Simulation summary

Task: estimate the r2SCAN+rVV10 result for GdScSi (P4/nmm).
Answer: maximum local magnetic moment 7.37 μB, spontaneous magnetization 1.49 T, absolute value of the spin polarization at EF 40 % and magnetic energy difference ΔE = E_other − EFM (lowest-energy other order) 16 meV per magnetic atom

Q: What does r2SCAN+rVV10 give for ThS2O7(SO4) (C2)?
A: The net magnetization is 0.00 μ_B/atom.

Task: estimate the hybrid DFT (HSE06) result for CsNaS (Pnma).
Answer: heat of formation -1.12 eV atom⁻¹

Q: What does r2SCAN+rVV10 give for LaFe2P2 (I4/mmm)?
A: The net magnetization is 0.00 μ_B/atom.

Task: estimate the HSEsol result for Rb4Hf5O12 (P-3m1).
Answer: net magnetization 0.00 μ_B/atom

Q: What does DFT (r2SCAN) give for HfRuSi (Ima2)?
A: The theoretical energy gap is 0.00 eV.

Q: What does DFT-PBE give for La3HgN (Pm-3m)?
A: The crystallographic density Dx is 7.85 g/cc, the energy relative to competing phases is -58 meV atom⁻¹, the cohesive energy per atom is 4.41 eV atom⁻¹ and the N(EF) is 0.84 per eV per atom.

Q: What does r2SCAN+U give for LiVO2F2 (P2/c)?
A: The heat of formation is -2.69 eV atom⁻¹.

Task: estimate the DFT (r2SCAN) result for KP3O8 (P-3).
Answer: net magnetization 0.00 μ_B/atom

Q: What does DFT (r2SCAN) give for CeRuZn (Pnma)?
A: The heat of formation is -0.42 eV atom⁻¹.

Q: What does DFT (r2SCAN) give for L12 Mn3Ir?
A: The V/N is 13.9 Å³/atom.

Q: What does r2SCAN+U give for InVF3 (P63mc)?
A: The theoretical min. direct gap is 2.36 eV.